Calculated properties

According to r²SCAN, the 14 O atoms (those within 4 Å of the defect) at an O vacancy holding one H (charge +1; as H on metal; the missing O was bonded to 2 In, 1 Ga and 1 Zn; nearest metals In at 2.0 Å, Zn at 2.1 Å, Ga at 2.2 Å, In at 2.8 Å and Zn at 3.2 Å) in InGaZnO4 with an amorphous structure (remark: not checked against measurements; a learned potential made the glass; without the cell's charged background, about 0.2 eV higher per unit of positive charge) has a mean initial-state chemical shift in O 1s binding energy with respect to the same sites in the defect-free host of 0.19 eV.